According to LDA, Ca2Ag5Al2 in P4/mmm has an E_form of -0.3 eV atom⁻¹.